Simulation summary

formula	space group	case	functional	result
zircon-type CaCrO4	-	-	r2SCAN+U	rigidity modulus 31 GPa; elastic modulus 82 GPa
Bi3In5O12	No. 110	treated as non-magnetic	r2SCANh	computed band gap Eg 3.76 eV
ThSc3Zr6Pt7Au3Pb7Sn3	R3m	-	r2SCAN+rVV10	total magnetic moment per atom 0.00 μB/atom
Ba2O	No. 72	-	r2SCAN meta-GGA	heat of formation -1.87 eV/atom
MgTiO2	No. 187	-	r2SCAN meta-GGA	bulk elastic modulus 204 GPa
NaSnP	R-3m	(0001) surface	r2SCAN+rVV10	surface energy σ 0.50 J/m^2
NaSrCaInO4	No. 10	-	r2SCAN meta-GGA	mass per unit volume 5.01 g cm⁻³; atomization energy per atom 4.77 eV/atom
B6AsP5	No. 21	-	an optimally tuned hybrid (PBE-based)	tuned percentage of short-range HF exchange 22.6 %; spread of the WF selected for tuning 2.79 Å²
Ba8ZnB6N12	Fd-3m	-	HSE06 hybrid DFT	heat of formation -0.97 eV/atom
HfZr2N2	R-3m	-	r2SCAN meta-GGA	mass per unit volume 9.00 g cm⁻³; energy relative to competing phases 24 meV atom⁻¹; atomization energy per atom 7.05 eV/atom; total DOS at the Fermi energy 0.37 per eV per atom
ZrAl8C7	No. 166	(0001) surface	r2SCAN+rVV10	surface energy σ 1.39 J/m^2
Ti4CoBe3	No. 166	(10-11) surface	r2SCAN meta-GGA	surface energy σ 2.59 J/m^2
PaRu2In	No. 225	(331) surface	r2SCAN+rVV10	vacuum work function 3.94 eV
In2Zr6N3S6	No. 148	(0001) surface	r2SCAN meta-GGA	vacuum work function 3.99 eV
CaPtIn4	No. 63	point defect H_i	r2SCAN meta-GGA	binding energy (BE) of one additional H atom -0.32 eV; effective volume of one added hydrogen atom 4.6 Å3; net spin moment change of the simulation cell after inserting one hydrogen atom 0.00 μB
Ba8Pd8O23	No. 2	-	r2SCAN+U	mass per unit volume 6.41 g cm⁻³; energy relative to competing phases 33 meV atom⁻¹
CsPd2Rh2O8	No. 11	-	r2SCAN meta-GGA	volume 17.6 Å3/atom
ScZr3N4	No. 221	face: (5 1 1)	r2SCAN meta-GGA	A({511})/A_total from the Wulff construction 0.0 %
Hg3IrBr9	No. 147	-	HSE06 hybrid DFT	computed band gap Eg 2.58 eV
Li4MgGe2Se7	No. 9	-	r2SCAN meta-GGA	heat of formation -1.00 eV/atom
ScHf2TiC4	No. 166	-	r2SCAN meta-GGA	volume 12.0 Å3/atom
Ta2WC3	Pnma	(011) surface	r2SCAN meta-GGA	vacuum work function 4.04 eV
Co4(TeO6)(TeO3)	P-3	-	r2SCAN+U+rVV10	volume 12.0 Å3/atom
Be3WN4	No. 121	-	HSE06 hybrid DFT	total magnetic moment per atom 0.00 μB/atom